With phonons at Γ and the response to a field (r2SCAN+rVV10), we obtain for trigonal Mg₂P₂Se₆ (P-31m, #162) (temperature: 300, carriers: holes, doping: 19) a static dielectric constant εs (AMSET input) of 8.5 and an effective polar optical phonon energy ħω_po of 35 meV.

With phonons at Γ and the response to a field (r2SCAN), we obtain for monoclinic NaSbS₂ (temperature: 300, bands: hse06, carriers: holes, doping: 19) a static dielectric constant εs (AMSET input) of 24.1 and an effective polar optical phonon energy ħω_po of 29 meV.